{"compound": "Sb_1 on Zn(0001)", "method": "transition-state theory on PBEsol with r²SCAN+rVV10's prefactor", "remark": "the same calculation in r2SCAN+rVV10 missed its lab check on barriers; only a scale, as the barrier is under 3 kT", "hop frequency per pathway in the easiest direction at 250 °C [s⁻¹]": 1.5e+11, "hop frequency per pathway in the easiest direction at 400 °C [s⁻¹]": 2.8e+11}